Computed values

Co [P63/mmc], free-standing 1.19 nm thick (0001) film, 6 atomic layers, with 9.6 N atoms/nm² adsorbed in an ordered layer on the top face by r²SCAN on rescaled PBEsol geometries (remark: not checked against measurements) -> adsorption energy per N atom (against ½ N2, negative if bound, without zero-point energy) 0.30 eV